Formula; Symmetry; Case; Theory; Remark; Result; experiment
1T-PtTe2; -; -; LDA; -; "density of states within about 0.2 eV of the Fermi level 0.441 states/eV per atom; mean Fermi velocity 5.438 10⁵ m/s"; -
Pb2VO4; I4/mmm; -; PBEsol+DMFT; -; "largest lasting moment of a d shell in the paramagnet 0.703 μB; largest instantaneous moment of a d shell 1.591 μB; mass enhancement of the quasiparticles 2.139"; -
Zr4TiTaN6; Amm2; -; r2SCAN; -; density of states within about 0.4 eV of the Fermi level 0.328 states/eV per atom; -
Cs2Zn2SbP; P-6m2, hexagonal; P-6m2 order with 50% unlike pairs; r²SCAN0; doubtful: it includes the strain energy of another functional's geometry; energy relative to the P-6m2 order with 0% unlike pairs -31.00 meV/atom; -
cubic Mg2Si; -; -; PET-OMat-S (machine-learned potential); -; bulk modulus 61 GPa; bulk modulus = 55 GPa
HgCdSTe; R3m, rhombohedral; -; r2SCAN; -; volume 31 Å³ per atom; -
Ga6PAs5; Cm, monoclinic; -; PBEsol; -; calculated band gap 0.6 eV; -
ordered YSi0.5Ge0.5; Amm2, orthorhombic; -; PBEsol; -; formation energy -0.9 eV per atom; -
Ba3GaAlSn2; Imm2, orthorhombic; -; r2SCAN; -; elastic Debye temperature 212.6 K; -
Hf2TiS2Se4; P3m1, trigonal; -; HSE06+D3; -; calculated smallest direct gap 0.796 eV; -
Ba2Sr2Se3Te; Pmmm; +2% biaxial strain in the (001) plane, other dimensions held; PBEsol; -; "hole mass (harmonic mean over directions) 0.392 m_e; energy relative to the unstrained cell 6.881 meV/atom; mean in-plane stress, positive in tension 1.723 GPa"; -
Ba2SrRhSe6; Fm-3m, cubic; -; PET-OMat-S (machine-learned potential); -; lowest optical phonon at the zone centre (negative if imaginary) -48.70 cm⁻¹; -
Zn2Cd3SeTe4; Cm; -; PET-MAD-S 1.6 (machine-learned potential); -; bulk modulus 43 GPa; -
NbRhAu; I4mm; -; PBEsol+SOC; -; density of states within about 0.2 eV of the Fermi level 0.659 states/eV per atom; -
GaAlAs2; R3m; -; HSE06; -; calculated band gap 1.9 eV; -
ZnInPSe; R3m, rhombohedral; -; PBEsol; -; "lattice constant a 4.085 Å; lattice constant c 19.90 Å; density 5.026 g/cm³; mean distance to the nearest neighbour 2.414 Å"; -